Compound; Space group; Case; Functional; Remark; Result
TiMnCu₄In₂; #123; vanadium-on-Mn substitution, 1 in 4; r2SCAN; -; "average DOS within approximately ±0.4 eV of the Fermi level 0.395 states/eV per atom; spin polarisation in the vicinity of the Fermi level 13.01 %; total spin moment ms of the cell 15.27 Bohr magnetons; maximum site-projected spin moment 3.972 Bohr magnetons"
Ta₃Co₂Cu; #123; -; PBEsol; -; average DOS within approximately ±0.4 eV of the Fermi level 0.989 states/eV per atom
V₂WFe; #225; -; LDA; doubtful: the average over energy may be far from the value at the Fermi level itself, and can even change the other way; average DOS within approximately ±0.4 eV of the Fermi level 0.873 states/eV per atom
Co4Pt5Ni4; P-1; Ru substituting for Co, 1 in 8; r2SCAN; -; "average DOS within approximately ±0.4 eV of the Fermi level 0.865 states/eV per atom; spin polarisation in the vicinity of the Fermi level -52.80 %; total spin moment ms of the cell 25.32 Bohr magnetons; maximum site-projected spin moment 2.113 Bohr magnetons"
ScFeCo₂Sb₂; #31; Cu_Co (next to 1 Fe, 4 Sb and 3 Sc), 1 in 8; PBEsol; -; "average DOS within approximately ±0.4 eV of the Fermi level 0.474 states/eV per atom; spin polarisation in the vicinity of the Fermi level 28.50 %; total spin moment ms of the cell 14 Bohr magnetons; maximum site-projected spin moment 2.911 Bohr magnetons"
HfZr₄NbN₆; #156; O_N (site 5 of 6), 1 in 18; r2SCAN; -; average DOS within approximately ±0.4 eV of the Fermi level 0.333 states/eV per atom
1T-ZrTe₂; #164; Na_Zr, 1 in 9; r2SCAN; -; average DOS within approximately ±0.4 eV of the Fermi level 0.342 states/eV per atom
WAs₂; #12; -; r2SCAN+SOC; -; average DOS within approximately ±0.4 eV of the Fermi level 0.372 states/eV per atom
La3Y3ScSe8; R-3m; neutral La vacancy, 30-atom cell; r2SCAN+SOC; -; average DOS within approximately ±0.4 eV of the Fermi level 0.428 states/eV per atom
Pt3Pd5; R-3m; Au substituting for Pd (site 3 of 3), 1 in 20; WC; -; average DOS within approximately ±0.4 eV of the Fermi level 1.621 states/eV per atom
Nb3Ir; Pm-3n; Co substituting for Nb, 1 in 24; PBEsol; -; average DOS within approximately ±0.4 eV of the Fermi level 0.814 states/eV per atom
Ti5MnIr6; P2/m; Hf substituting for Ti (next to 8 Ir and 4 Ti), 1 in 10; HSE06; not the ground state; "average DOS within approximately ±0.4 eV of the Fermi level 0.316 states/eV per atom; spin polarisation in the vicinity of the Fermi level -0.57 %; total spin moment ms of the cell 9.932 Bohr magnetons; maximum site-projected spin moment 4.283 Bohr magnetons"